DFT results

| Compound | Case | Functional | Remark | Segregation energy from the film's middle (negative if favorable) [eV per Nd] |
|---|---|---|---|---|
| m-HfO2 (-111) slab in vacuum (P21/c, 6 cation layers) | clean surfaces, 2 Nd substituting for Hf and 1 O vacancy per 44 Å² cell, dopants in the subsurface (second) cation layer | r2SCAN+rVV10 | this method missed its lab check | -0.330 |